Simulation summary

polar orthorhombic HfO2 [Pca21], O–O defect pair (O_i–O_i), charge -4, at a 3-fold site of O, C1 symmetry, local vibrational mode: the only one found about its light atoms | HSE06 at r2SCAN's lattice (remark: its lab check passed, but had no case like this; may lie within the host's longitudinal optical band) | harmonic wavenumber ν̃: 822 cm-1
amorphous indium gallium zinc oxide with an atomic ratio of In:Ga:Zn = 5:1:3, O atom (bonded to 4 In at 2.15 to 2.22 Å), non-defective cell, melt-quench realization 5 | HSE06 on r2SCAN geometries (remark: such values missed their lab check; a learned potential made the glass) | ¹⁷O C_Q: 3.61 MHz
reaction Cu(acac)2* → Cu(CH3C(O)CHC(CH2)O)(acac)* + H* on Al-terminated θ-CuAl2(001), acac: acetylacetonate | r2SCAN+rVV10//rev-vdW-DF2 (remark: the same calculation in rev-vdW-DF2 missed its lab check; the surface itself rearranges; it probably has a faster way to split) | barrier height from the adsorbed reactant to the transition state: 1.38 eV
zinc-blende GaAs, Pd-on-Ga substitution (Pd_Ga), overall spin moment 2 μB when the defect charge is +1, 3 μB when it is 0 | HISS (remark: the spin is unsure) | mass-weighted atomic displacement between the relaxed +1 and 0 charge states: 1.81 amu^½ Å | max. atomic displacement, +1/0: 0.07 Å